DFT results

crystal, system, method, remark, anharmonic wavenumber ν̃_anh (Morse approximation) [1/cm]
α-cristobalite SiO2(101) with 4.9 single silanols per nm², "band of the O-H stretch of hydrogen-bonded OH bonded to Si (the higher in wavenumber of 2 such; one mode per cell) at the reacting site after the step Sn-O-H* + HfCl4 → Sn-O-HfCl3* + HCl (earlier: SnCl4 binds at O-H and loses Cl as HCl, then H2O replaces the grafted group's Cl with OH, releasing HCl (three times)), 1.6 nm² cell", r2SCAN+rVV10, such values missed their lab check in r2SCAN+rVV10; the product may have lower forms; rough for a hydrogen-bonded group, 3472